When Ag3NbTe4 (P-43m) is calculated with r2SCAN+rVV10, the V/N is 31.8 Å³ per atom.

When lutetium orthoaluminate perovskite is calculated with HSE, the heat of formation is -3.43 eV/atom.

When Hf5GaSn3 (P6_3/mcm) (gap: HSE06, wavelength: 193, period: 100, width: 30, height: 150) is calculated with PBEsol, with independent particles, the optical constant n of the film at a wavelength of 193 nm is 1.66 and the imaginary part of the film's refractive index at 193 nm is 2.61.

When Zr2N2Se (P63/mmc) is calculated with HSE, the calculated minimum vertical gap between the valence and conduction bands is 2.49 eV.

We ran Boltzmann equation in the hybrid HSE06 on Zn2TiON2 (Cmc21) (temperature: 300) and found that its mean phonon thermal conductivity at room temperature from Boltzmann transport with the HSE06 hybrid functional is 28.51 W/(m K), its HSE06 lattice thermal conductivity along the least conductive direction at room temperature is 21.64 W/(m K), its maximum-to-minimum directional phonon thermal conductivity ratio at room temperature from HSE06 is 1.57, its mean fractional phonon linewidth ⟨Γ/ω⟩ at room temperature from HSE06 is 1.0 % and its coherence fraction κC/κL at room temperature (HSE06, BTE) is 0.81 %.

When In3AsSe6 (P-1) is calculated with DD-r2SCANH with spin-orbit coupling, the excess of the smallest direct bandgap over the fundamental bandgap at the DD-r2SCANH level is 0.51 eV.

When hexagonal indium manganite (P6_3cm) is calculated with Boltzmann equation in the hybrid HSE06, the coherence fraction κC/κL at room temperature (HSE06, BTE) is 15.47 % and the mean fractional phonon linewidth ⟨Γ/ω⟩ at room temperature from HSE06 is 3.5 %.

When Nb2Ru5SiB2 (P4/mbm) is calculated with r²SCAN, the net spin moment is 0.00 μB per atom.

We ran r²SCAN on V7Rh (Im-3m) and found that its modulus of elasticity in shear is 30 GPa and its Young's modulus is 86 GPa.

We ran Boltzmann equation in r2SCAN on Mg7SiN6 (Ibam) and found that its ratio of coherence conductivity κc to total lattice thermal conductivity κL at room temperature (BTE with the r2SCAN functional) is 10.67 %, its κph anisotropy (most conductive over least conductive direction) at room temperature in r2SCAN is 1.22, its smallest principal value of the lattice thermal conductivity tensor at room temperature calculated with the r²SCAN functional is 7.33 W/(m K), its mean phonon Γ/ω (r2SCAN, 300 K) is 1.9 % and its direction-averaged lattice contribution to the thermal conductivity at room temperature from Boltzmann transport theory at the r2SCAN level is 8.35 W/(m K).

We ran r2SCAN+rVV10 on YInSe2 (R-3m) and found that its modulus of elasticity in shear is 25 GPa and its Young's modulus is 63 GPa.

We ran HSE on BaY2MgO5 (Immm) and found that its V/N is 13.7 Å³ per atom.